DFT results

formula, case, theory, remark, N 1s XPS chemical shift vs. N bonded to 2 C and one Hf in gaseous tetrakis(dimethylamido)hafnium [eV]
clean amorphous InGaZnO4, "N atom (bonded to 2 C and Hf, and to In of the surface) of intact adsorbed Hf(NMe2)4, at a coverage of 0.86/nm²", HSE06 ΔSCF on r2SCAN+rVV10 geometries, "not checked against measurements; one small patch, and a learned potential made the glass; partly dissociated, with a bond stretched by over 18%", 1.00